First-principles data

Si: silicon with 3 P added and 4 Si removed, in charge state +1, structure f8c87c was studied in PBEsol, where its energy from the start equals -1.75 eV.